First-principles data

At the PBEsol level, RhRuYAs2 (I-4m2) shows a lowest zone-center optical phonon frequency (negative if imaginary) of 104.6 cm-1.

According to PET-MAD-S 1.6+D3(BJ) (machine-learned potential), YPdP (F-43m) has a lowest zone-center optical phonon frequency (negative if imaginary) of 169.9 cm-1.

According to HSE06, NbTaGe (Fmmm) (uniaxial strain ∥ [001]: +1%) (remark: without LO-TO splitting) has a highest phonon wavenumber at q = 0 (without LO–TO splitting) of 307 cm-1.

According to LDA, Al2MgO4 spinel (uniaxial strain ∥ [110]: +2%) has a strain energy of 2.955 meV/atom and an axial stress under uniaxial loading (tensile positive) of 5.247 GPa.

According to r2SCAN, HfZnO3 (R-3) has a theoretical density of 8.407 g/cm3, a mean nearest-neighbour (NN) spacing of 2.032 Å, a lattice parameter along the a axis of 5.334 Å, a lattice parameter c of 14.04 Å and a mean bond length between the Zn site and its 6 nearest neighbours of 2.162 Å.

At the r2SCAN+rVV10 level, CaSnBr4 (C2/m) shows a lowest zone-center optical phonon frequency (negative if imaginary) of 32.18 cm-1.

At the PBEsol level, Rb3CsSe2 (P-4m2) shows an elastic stiffness c13 of 9.59 GPa, an elastic stiffness c33 of 25.60 GPa, an elastic stiffness c44 of 5.36 GPa, a Poisson's ratio (Hill) of 0.314, a speed of sound (longitudinal, polycrystalline) of 2.587 km/s and a shear sound speed (polycrystalline) of 1.347 km/s.

At the r2SCAN+SOC level, WNb3O8 (Pm-3m) (uniaxial strain ∥ [111]: +1.6%) shows an atomic volume of 10 Å³/atom.

At the MACE-MPA-0 (machine-learned potential) level, AgScSe2 (R-3m) shows an atomic volume of 23 Å³/atom.

At the RPA@r2SCAN level, InBrI2 (Cm) shows a formation energy per atom of -0.8 eV per atom.

According to r2SCAN-L, ZnPt6Mo (P4/mmm) has an average DOS within approximately ±0.2 eV of the Fermi level of 0.684 states/eV per atom.

According to rVV10, ZnCu2Mg3Si2 (P3m1) (at the lattice parameters of Mg3Ir2ZnSi2) has a computed band gap E_g of 0.0 eV.

At the PET-OMAD-S (machine-learned potential) level, W2Mo4RuRh (Pmmm) shows a formation energy per atom of 0.0 eV per atom.

According to mBEEF, K4BaSnSe2Te2 (Pm) has a hole effective mass (harmonic mean over directions) of 1.270 m_0.

At the r2SCAN level, TaRbSI4 (C2) shows an average ε_∞ of 4.802 and an isotropically averaged refractive index n(λ → ∞) of 2.191.

At the HSE06 level, MoGeO2 (R-3m) (-3% uniaxial strain along [11-20]) (remark: without LO-TO splitting) shows a highest phonon wavenumber at q = 0 (without LO–TO splitting) of 596 cm-1.

According to HSE03, MoB3 (R-3m) has a computed band gap E_g of 0.0 eV.

According to HSE06, PbBe3S3Se (P3m1) has a computed band gap E_g of 0.7 eV.

At the MACE-MPA-0 (machine-learned potential) level, Ta2NbC2Si (I4mm) shows a bulk modulus K of 216 GPa.

At the HSE06 level, NaCs2SbBr6 (Fm-3m) shows an atomic volume of 37 Å³/atom.

According to PBEsol, AlGa3InSb5 (R3m) has a bulk modulus K of 49 GPa.

At the MACE-MPA-0 (machine-learned potential) level, Ag2MnSiS3Se (Cm) shows a bulk modulus K of 53 GPa.

According to DSH, CdSe (R3m) (-3% strain along [1-100], no Poisson relaxation) has a computed direct gap E_g,dir of 1.723 eV. Experimentally, unstrained CdSe (P63mc) has a band gap of 1.73 eV (bulk).

At the HSE06 level, TlLi2AsS4 (I-42m) shows an electron band mass of 0.79 m_0.

According to PBEsol, LuH2Se2Cl (P21/m) (remark: without LO-TO splitting) has a highest phonon wavenumber at q = 0 (without LO–TO splitting) of 2269 cm-1.

At the r2SCAN level, Zn3Cd3S2Te4 (P3m1) (applied [1-100]–[0001] shear of +3.38%) shows a computed direct gap E_g,dir of 0.475 eV.

According to vdW-DF3-opt1, TaF4 (I4/mmm) has an average DOS within approximately ±0.2 eV of the Fermi level of 0.582 states/eV per atom.

According to HSE06, Li7TaO6 (R3) has a computed direct gap E_g,dir of 6.337 eV.

At the r2SCAN level, HgMg7O8 (Cmmm) shows a lowest zone-center optical phonon frequency (negative if imaginary) of 82.80 cm-1, a Tr(κ_L)/3 at 300 K of 5.775 W m⁻¹ K⁻¹ and a direction-averaged lattice contribution to the thermal conductivity at 300 K with every element isotopically pure of 5.866 W m⁻¹ K⁻¹.

At the r2SCAN level, K2Fr2OBr2 (I4/mmm) shows an atomic volume of 37 Å³/atom.

At the PBEsol level, Al2Ir2La (I4/mmm) (remark: without LO-TO splitting) shows a highest phonon wavenumber at q = 0 (without LO–TO splitting) of 379 cm-1.

According to PBEsol+DMFT, AuNb (Cmme) has a largest paramagnetic-state d-shell local moment at long times of 0.083 μB, a maximum instantaneous local moment of a d shell of 1.736 μB and a quasiparticle mass enhancement 1/Z of 1.081.